reaction [Ti(OH)₄(H₂O)₂] + C₇H₆O₃ ⇌ [Ti(C₇H₄O₃)(OH)₂(H₂O)₂] + 2 H₂O in aqueous solution, ligand, in any protonation state: salicylate by ωB97M-V/SMD//B3LYP-D4 with 12 explicit outer waters (remark: not checked against measurements, and ωB97M-V/SMD's mean absolute error on binding constants is 1.8 log units) → logarithm of the equilibrium constant (log_10 K) at 25 °C 9.8, ΔG°_rxn(25 °C) -55.8 kJ/mol
an isolated pair of neutral Kr and Te atoms, lowest electronic state found, relative to the separate atoms by scalar-relativistic r2SCAN (remark: not checked against measurements) → two-body interaction energy at 3.5 Å separation 0.028 eV, two-body interaction energy at 3.75 Å separation -0.003 eV
the reaction cyclo[CCCH2CHCHCCH2CH]* + O* → cyclo[CCCH2CHCHCCHCH]* + OH* on Rh(111) by rev-vdW-DF2 (remark: not checked against measurements) → reaction energy for separately adsorbed reactants and products 0.00 eV
Ta-doped (112̄3)[11̄00] symmetric tilt GB in hcp Ru, A = 0.83 nm² per solute by r²SCAN (remark: this method missed its lab check) → minimum segregation energy over all sites, relative to a substitutional site in bulk Ru (negative if bound) -0.85 eV